When Zr4SnPN2 [P-6m2] is calculated with SevenNet-0 (machine-learned potential), the elastic constant C44 is 67.91 GPa, the Poisson's ratio (Hill average) is 0.338, the longitudinal speed of sound in a polycrystal is 5.745 km/s, the transverse speed of sound in a polycrystal is 2.844 km/s and the elastic Debye temperature is 373.4 K.
We ran OFR2 on Ga substituting for Al (next to 6 Al, 2 Ir and 5 Pd) in IrPd3Al4 [R3] (1 in 16) (remark: doubtful: it includes the strain energy of another functional's geometry) and found that its substitution energy is 0.61 eV.
We ran DFT-PBEsol on Pd2Si [P-62m] and found that its bulk modulus is 204 GPa.
We ran HSE06+BSE on the KAuC₂(110) surface [P4/mmm, no. 123] (6.0 Å slab) and found that its binding energy of the lowest direct exciton is 1.695 eV and its energy of the lowest bright exciton is 2.218 eV.